DFT results

crystal & symmetry & case & theory & remark & result \\
\hline
ScRh₃C & Pm3̄m & r2SCAN structure & r2SCAN + Boltzmann transport with a constant mean free path & not checked against measurements; its Fermi surface is small, so slight doping could change this greatly & transverse orbital magnetoresistance ratio averaged over three axes for field times mean free path of 100 T nm 2.8 %; transverse orbital magnetoresistance ratio averaged over three axes for field times mean free path of 1000 T nm 110 %; longitudinal orbital MR ratio [ρ(B) − ρ(0)]/ρ(0) at Bℓ = 100 T nm, three-axis mean 0.49 %; longitudinal orbital MR ratio [ρ(B) − ρ(0)]/ρ(0) at Bℓ = 1000 T nm, three-axis mean 5.3 % \\
diamond cubic Si & Fd-3m & Au on Si's site next to N on Si's site, charge -1, spin 1/2, about Cs symmetry, nucleus: N with 3 Si at 1.84 Å, part of the defect, 3.07 Å from the atom with the most spin & PBEsol on HSE06 geometries & - & isotropic part of the nitrogen-14 hyperfine tensor 0.28 MHz; ¹⁴N dipolar HFCC A_dip (A∥ = A_iso + 2A_dip) 0.36 MHz; ¹⁴N quadrupole coupling constant e²qQ/h -2.84 MHz; integrated spin magnetization in the atom's Voronoi volume 0.008 electrons \\